When unstrained AuSn (B8_1, P63/mmc) is measured, the band gap is 0 eV (a metal, no gap). With PBE, we obtain for δ-AuSn (space group P63/mmc) (+1% biaxial strain in the (10-10) plane) a calculated electronic band gap of 0.00 eV.
With PBEsol, we obtain for CoMn (space group R-3m) ([11-20]–[0001] shear strain: +2.4%) (remark: doubtful) a magnetic moment of 0.00 Bohr magnetons per atom.
Calculations on PtCo3Si4 (space group R3) with LDA yield a DOS near E_F (about ±0.2 eV) of 0.428 states/eV per atom.
With r2SCAN, we obtain for Sc2MoN2O2 (space group P-6m2) (under an applied pressure of 2.5 GPa) a magnetic moment of 0.12 Bohr magnetons per atom.
Calculations on PbCaZr2O6 (space group P4/mmm) with SevenNet-l3i5 (machine-learned potential) yield a formation energy from the elements of -2.72 eV atom⁻¹.
With PBE, we obtain for In5PAs2Sb2 (space group R3m) (+3% biaxial strain in the (0001) plane) a calculated electronic band gap of 0.00 eV.
Calculations on ReRu (space group Pm-3m) with RPBE yield a magnetic moment of 0.27 Bohr magnetons per atom.
Calculations on Pt6GeSb (space group I4mm) with PBEsol yield a calculated electronic band gap of 0.00 eV.